## gas-phase reaction CaF2 → CaF + F
PBE0-D3(BJ) results
Ca-F bond length to the leaving ligand in the reactant: 1.987 Å
total Wiberg-Mayer bond order to the leaving ligand: 0.29
k_rel (relaxed force constant) of the bond undergoing dissociation: 225 N/m
Bader charge of the leaving ligand in the reactant: -0.83 e
vertical bond dissociation energy, electronic energy only: 572 kJ/mol